DFT results

When WPdAu3 (Cm) is calculated with PBEsol, the volume per atom is 16.0 Å3/atom.

We ran MACE-MPA-0 (machine-learned potential) on CsLi₃Ta₄S₁₂ (Im-3, cubic) and found that its volume per atom is 20.5 Å3/atom.

When Si₃Ge₅O₁₆ (P1, triclinic) is calculated with PBEsol, the volume per atom is 12.6 Å3/atom.

We ran MACE-MPA-0 (machine-learned potential) on In₈AlGaP₄Sb₆ (C2, monoclinic) and found that its volume per atom is 30.6 Å3/atom.

We ran r2SCAN on Co₂Cu₅ (C2/m, monoclinic) and found that its volume per atom is 11.3 Å3/atom.

When HfZr3Ni6 (Cm) is calculated with PET-OMat-S (machine-learned potential), the volume per atom is 15.3 Å3/atom.

When CsHfTe₂ (R3m, rhombohedral) is calculated with BEEF-vdW, the volume per atom is 35.3 Å3/atom.

When Cu5AgSn2Sb2 (Pm) is calculated with r2SCAN, the volume per atom is 17.7 Å3/atom.

When Ti6AlPb (P-3m1) is calculated with r2SCAN, the volume per atom is 17.5 Å3/atom.

When RbScF₂Cl₂ (P4/mmm, tetragonal) is calculated with PET-MAD-S 1.6 (machine-learned potential), the volume per atom is 23.2 Å3/atom.

We ran r2SCAN on Hf4Ta3NbN4 (I4mm) and found that its volume per atom is 14.1 Å3/atom.

We ran MACE-MPA-0 (machine-learned potential) on TiRh₃In₂ (P4/mmm, tetragonal) and found that its volume per atom is 16.4 Å3/atom.

When Ir₂Co₃Ag (Pmm2, orthorhombic) is calculated with PBEsol, the volume per atom is 12.8 Å3/atom.

We ran PBEsol on ScBi2SeS3Cl (Cm) and found that its volume per atom is 23.0 Å3/atom.

We ran r2SCAN on SrAl₂S₂Se₂ (Cccm, orthorhombic) and found that its volume per atom is 25.5 Å3/atom.

We ran MACE-MPA-0 (machine-learned potential) on Hf₄TaNb₃N₄ (I4mm, tetragonal) and found that its volume per atom is 13.9 Å3/atom.